DFT results

Task: estimate the HSE06+D3 result for a sheet of TaMoReSe6 (Cm) (1 layer).
Answer: ionization potential (IP) 5.5 eV

Task: estimate the HISS result for the (001) surface plane of BiPtSe (P213) (film thickness 6.4 Å).
Answer: ionization potential (IP) 5.0 eV

Q: What does TM give for the (010) surface plane of HfBa2OS3 (Immm) (film thickness 5.0 Å)?
A: The ionization potential (IP) is 4.7 eV.

Task: estimate the SCAN+rVV10 result for the (11-20) surface of Li2BaCaP2 (P-3m1) (11.0 Å film).
Answer: ionization potential (IP) 3.6 eV

Q: What does revTPSS give for a sheet of Sc2As2STe5 (remark: doubtful)?
A: The ionization potential (IP) is 4.8 eV.

Q: What does PBEsol give for the (110) surface plane of GaInNAs (Pmc21) (film thickness 13.2 Å)?
A: The ionization potential (IP) is 5.1 eV.

Q: What does HISS give for the (100) surface of In2Al3P2As3 (C2) (4.5 Å film)?
A: The ionization potential (IP) is 5.2 eV.

Q: What does HISS give for neutral Ge_As (site 4 of 4) in a sheet of GeAs2 (48-atom supercell)?
A: The ionization potential (IP) is 5.6 eV.

Q: What does EV93 give for the (110) surface plane of Zr2Lu2O7 (C2/m) (film thickness 10.9 Å)?
A: The ionization potential (IP) is 6.0 eV.

Q: What does vdW-DF3-opt2 give for the (010) surface of HCdOF (Pmn21) (11.0 Å film)?
A: The ionization potential (IP) is 7.2 eV.

Task: estimate the r²SCAN+D3(BJ)-ATM result for the (100) surface plane of IrTaO4 (C2/m) (film thickness 5.9 Å).
Answer: ionization potential (IP) 6.7 eV

Q: What does HISS give for the (11-20) surface plane of RhTaBaO6 (P312) (film thickness 7.9 Å)?
A: The ionization potential (IP) is 7.5 eV.

Q: What does HSE06 give for the (100) surface plane of HgLiFrSe2 (I-4m2) (film thickness 8.8 Å)?
A: The ionization potential (IP) is 5.4 eV.

Q: What does r2SCAN give for the (001) surface plane of InLuO3 (Pnma) (film thickness 10.8 Å)?
A: The ionization potential (IP) is 6.0 eV.

Q: What does PBEsol give for the (11-20) surface plane of BiRbF6 (R-3) (film thickness 15.7 Å)?
A: The ionization potential (IP) is 9.7 eV.

Task: estimate the HSE06+D3 result for a nanosheet of SnTeS4 (P2/m) (2 ML).
Answer: ionization potential (IP) 6.3 eV

Task: estimate the LDA result for a sheet of SnGeS2Se2 (P21/m) (4 layers).
Answer: ionization potential (IP) 6.0 eV

Q: What does r2SCAN give for the (11-20) surface plane of Ca4N2BrI (R-3m) (film thickness 7.4 Å)?
A: The ionization potential (IP) is 3.4 eV.

Task: estimate the r²SCAN+rVV10 result for the (100) surface of KNa2P (Pmmn) (19.6 Å film).
Answer: ionization potential (IP) 3.3 eV

Q: What does PBEsol give for the (110) surface plane of ordered AgCl0.5Br0.5 (I-42d) (film thickness 8.5 Å)?
A: The ionization potential (IP) is 6.4 eV.

Task: estimate the HSE03 result for the (010) surface of InAlTe3 (P21/c) (12.2 Å film).
Answer: ionization potential (IP) 5.9 eV

Task: estimate the SCAN+rVV10 result for the (11-20) surface plane of SrSbAsO6 (P312) (film thickness 10.2 Å).
Answer: ionization potential (IP) 7.5 eV

Task: estimate the PBEsol result for the (100) surface plane of AlTiLaGe2 (I-4m2) (film thickness 4.1 Å).
Answer: ionization potential (IP) 4.5 eV

Q: What does r2SCAN give for the (001) surface plane of Al2GaInO6 (C2/c) (film thickness 5.2 Å)?
A: The ionization potential (IP) is 6.9 eV.

Q: What does r²SCAN+D3(BJ) give for a sheet of W2SnS4Se2 (Cm) (2 layers) (remark: doubtful)?
A: The ionization potential (IP) is 5.7 eV.

Q: What does r2SCAN give for the (11-20) surface of LaSnSbO6 (P312) (8.0 Å film)?
A: The ionization potential (IP) is 7.1 eV.

Q: What does HISS+SOC give for the (11-20) surface plane of Cu2BaSe2 (P-3m1) (film thickness 6.3 Å)?
A: The ionization potential (IP) is 4.2 eV.

Task: estimate the LDA result for the (010) surface plane of GaIn2P2Sb (Cm) (film thickness 8.4 Å).
Answer: ionization potential (IP) 5.1 eV

Q: What does PBEsol give for the (010) surface of AgTl2CrCl6 (C2/m) (6.9 Å film)?
A: The ionization potential (IP) is 6.1 eV.

Task: estimate the HSE06 result for the (100) surface of RaAgPoF (P4/nmm) (7.0 Å film).
Answer: ionization potential (IP) 3.5 eV

Task: estimate the optB88-vdW result for a sheet of Au2BrI (P42cm) (2 layers) (remark: doubtful).
Answer: ionization potential (IP) 4.6 eV

Task: estimate the PBEsol result for a nanosheet of ScGe2Sb3Te8 (Cm) (1-layer) (remark: doubtful).
Answer: ionization potential (IP) 4.5 eV